First-principles data

| Compound | System | Functional | Remark | E_CBM - E(−/+) [eV] | E(−/+) - E_VBM [eV] |
|---|---|---|---|---|---|
| N on O's site in amorphous InGaZnO4 of low density (5.53 g/cm³) | at an O site originally bonded to Ga at 1.86 Å, Zn at 1.96 Å, In at 2.11 Å | HISS | a learned potential made the glass; not checked against measurements, and a related check on crystals missed; one site in one model | 1.24 | 2.33 |